Simulation summary

tungsten titanium oxide WTiO₄ in P4̄2₁m, tetragonal, +3% isotropic strain within the (001) plane / DFT-PBE (remark: doubtful: the average over energy may be far from the value at the Fermi level itself, and can even change the other way) / DOS within ~0.4 eV of EF 0.438 states/eV per atom
Ge₃Ga₂S₆ in R3m, rhombohedral / rev-vdW-DF2 / DOS within ~0.4 eV of EF 0.164 states/eV per atom
vanadium rhenium sulfide V₃ReS₈ in P6̄m2, hexagonal, under an applied pressure of 1.5 GPa / rev-vdW-DF2 / DOS within ~0.4 eV of EF 0.680 states/eV per atom / spin polarisation near the Fermi level -6.15 % / maximum local spin moment 0.650 μB
Sb5Al2P2As5 in R3m / DFT (LDA) / DOS within ~0.4 eV of EF 0.286 states/eV per atom
As4SeO in Pc, at 2 GPa / r2SCAN+D3(BJ) / DOS within ~0.4 eV of EF 0.298 states/eV per atom
titanium niobium zirconium nitride Ti₂Nb₃ZrN₆ in P3m1, trigonal / DFT-PBEsol / DOS within ~0.4 eV of EF 0.409 states/eV per atom
SnGe5Si2 in P3m1, P3m1 order with 20% unlike pairs / DFT-PBEsol / DOS within ~0.4 eV of EF 0.113 states/eV per atom
molybdenum vanadium rhenium sulfide Mo₂VReS₈ in P6̄m2, hexagonal, -2% isotropic strain within the (0001) plane / PBE+D3(BJ) / DOS within ~0.4 eV of EF 0.385 states/eV per atom / spin polarisation near the Fermi level -3.43 % / energy relative to the unstrained structure 7.623 meV atom⁻¹ / mean in-plane stress (negative in compression) -3.967 GPa
Sc3Fe2AlO9 in Cmmm / LAK / DOS within ~0.4 eV of EF 0.324 states/eV per atom / spin polarisation near the Fermi level -34.71 % / maximum local spin moment 3.499 μB
Ti5SnN6 in C2/m / DFT (r2SCAN) / DOS within ~0.4 eV of EF 0.444 states/eV per atom
Re₄S₅SeTe₂ in P3m1, trigonal, under an applied pressure of 2 GPa / r2SCAN+D3(BJ) / DOS within ~0.4 eV of EF 0.709 states/eV per atom
RuCoNi2Ge4 in Pm, +3% biaxial strain in the (001) plane / DFT (r2SCAN) / DOS within ~0.4 eV of EF 0.414 states/eV per atom / energy relative to the unstrained structure 20.46 meV atom⁻¹ / mean in-plane stress (negative in compression) 7.699 GPa
titanium vanadium oxide TiVO₄ in P2₁/c, monoclinic / revPBE / DOS within ~0.4 eV of EF 0.413 states/eV per atom / spin polarisation near the Fermi level 95.00 % / maximum local spin moment 0.933 μB
Pd₂Pb intermetallic in P6₃/mmc, hexagonal / DFT-PBEsol / DOS within ~0.4 eV of EF 0.702 states/eV per atom
SbB5N6 in P3m1 / DFT-PBE / DOS within ~0.4 eV of EF 0.146 states/eV per atom
hafnium niobium nitride HfNb₂N₃ in P2/m, monoclinic, under an applied pressure of 10 GPa / DFT-PBE / DOS within ~0.4 eV of EF 0.399 states/eV per atom
titanium vanadium silicide Ti₃VSi₈ in Amm2, orthorhombic / DFT-PBE / DOS within ~0.4 eV of EF 0.379 states/eV per atom
hafnium tin selenide HfSn₃Se₈ in P4̄m2, tetragonal, under an applied pressure of 8 GPa / PBE+D3(BJ) (remark: doubtful: the average over energy may be far from the value at the Fermi level itself, and can even change the other way) / DOS within ~0.4 eV of EF 0.223 states/eV per atom
tantalum niobium nitride TaNbN₂ in Pm, monoclinic, -1% strain applied along the [100] axis / DFT (r2SCAN) / DOS within ~0.4 eV of EF 0.121 states/eV per atom / energy relative to the unstrained structure 1.684 meV atom⁻¹ / uniaxial stress σ (positive in tension) -4.441 GPa
Fe3Pt4Ni5 in Pmmm / DFT (r2SCAN) / DOS within ~0.4 eV of EF 0.624 states/eV per atom / spin polarisation near the Fermi level -52.36 % / maximum local spin moment 3.354 μB
Sb₄NI in P3m1, trigonal / optB88-vdW / DOS within ~0.4 eV of EF 0.440 states/eV per atom
niobium diarsenide in Pa3̄, cubic / AM05 / DOS within ~0.4 eV of EF 1.165 states/eV per atom / total energy with respect to the C2/m structure 779.1 meV atom⁻¹
Mo₃Si₅C₈ in P3m1, trigonal / DFT (r2SCAN) / DOS within ~0.4 eV of EF 0.378 states/eV per atom
cobalt nickel silicide Co₄NiSi₁₀ in R3̄m, rhombohedral, +3% isotropic strain within the (0001) plane / DFT-PBEsol / DOS within ~0.4 eV of EF 0.308 states/eV per atom / energy relative to the unstrained structure 24.25 meV atom⁻¹ / mean in-plane stress (negative in compression) 10.03 GPa